{"compound": "hexagonal tungsten disilicide", "space_group": "P6222", "method": "PBEsol", "total energy with respect to the MoSi2 structure type [meV per atom]": 67.35}